First-principles data

When Zn₄SeTe₃ (#123) is calculated with r2SCAN (remark: without LO-TO splitting), the highest zone-center phonon frequency is 154 cm⁻¹.